Computed values

| formula | symmetry | functional | result |
|---|---|---|---|
| AgAu5Zn6 | Immm | r²SCAN | average net Bader charge per Ag atom -0.10 e; average net Bader charge per Au atom -0.67 e; average net Bader charge per Zn atom 0.58 e |
| Ga4PtIrSc2 | Amm2 | r²SCAN | scandium 3d occupation number per atom 1.8; occupied Sc 3d band centre relative to EF -2.15 eV; iridium 5d occupation number per atom 8.1; occupied Ir 5d band centre relative to EF -2.79 eV; platinum 5d occupation number per atom 8.9; occupied Pt 5d band centre relative to EF -3.94 eV |